Calculated properties

Q: What does DFT-HSE06 give for thallium copper gallium selenide (TlCu$_{2}$GaSe$_{4}$) in I$\bar{4}$2m, no. 121?
A: The formation energy is -0.48 eV/atom.